{"compound": "Ga₂SeS", "space_group": "R3m, no. 160", "method": "DFT (LDA)", "volume [Å³/atom]": 22.1}
{"compound": "Nb₅Cu", "space_group": "Cmmm, no. 65", "method": "hybrid DFT (HSE06)", "volume [Å³/atom]": 16.9}
{"compound": "TaWMo₂C₄", "space_group": "Pmm2, no. 25", "method": "PET-OMat-S (machine-learned potential)", "remark": "without LO-TO splitting", "highest zone-center phonon frequency [cm-1]": 717}
{"compound": "BaFe₂PAs", "space_group": "I4mm, no. 107", "method": "hybrid DFT (HSE06)", "remark": "without LO-TO splitting", "highest zone-center phonon frequency [cm-1]": 431}